Calculated properties

Formula; Symmetry; System; Theory; Result
cadmium tin sulfide CdSnS2; P4/mmm; neutral interstitial hydrogen atom, relative to the pure elements, supercell of 32 atoms; rVV10; formation energy E_f 1.18 eV
sulphotsumoite (Bi3Te2S); -; tin-on-bismuth substitution (next to 6 Te), 1 out of 18; DFT (LDA); calculated occupied-unoccupied gap 0.000 eV